First-principles data

[DFT-PBEsol] Na2HCl [P4/mmm]: density = 1.772 g/cm³, mean distance to the nearest neighbour = 2.681 Å, lattice constant a = 3.796 Å, lattice constant c = 5.362 Å, mean distance from the Na site to its 6 nearest neighbours = 2.683 Å
[DFT-HSE06] BaAu2HfS4 [I222]: density = 6.545 g/cm³, lattice constant a = 6.233 Å, lattice constant b = 8.211 Å, lattice constant c = 8.308 Å, mean distance from the S site to its 2 nearest neighbours = 2.367 Å
[DFT-PBEsol] zinc-blende lead(II) telluride [F-43m]: density = 5.978 g/cm³, mean distance to the nearest neighbour = 3.114 Å, lattice constant a = 7.192 Å, mean distance from the Pb site to its 4 nearest neighbours = 3.114 Å; vs experimental value: PbTe (Fm-3m): density 8.16 g/cm³ (300 K)
[DFT-HSE06] Ba2BiO3F [P4/nmm]: density = 6.463 g/cm³, mean distance to the nearest neighbour = 2.313 Å, lattice constant a = 4.562 Å, lattice constant c = 13.59 Å, mean distance from the Bi site to its 5 nearest neighbours = 2.248 Å